First-principles data

ordered Hf₀.₅Ti₀.₅As₀.₅P₀.₅ in P3̄m1, Sb_As, 1 out of 8 | PBEsol | near-Fermi-level density of states (DOS, window half-width ≈ 0.4 eV): 0.326 states/eV per atom
LaFeSi₃ in I4mm | LDA | near-Fermi-level density of states (DOS, window half-width ≈ 0.4 eV): 0.475 states/eV per atom
LaNi2In in P63/mmc, Y substituting for La, 1 in 8 | r2SCAN | near-Fermi-level density of states (DOS, window half-width ≈ 0.4 eV): 0.661 states/eV per atom
TiFeNiAl in F4̄3m | r2SCAN | near-Fermi-level density of states (DOS, window half-width ≈ 0.4 eV): 0.441 states/eV per atom | degree of spin polarisation around EF: 53.44 % | maximum site-projected spin moment: 1.178 μ_B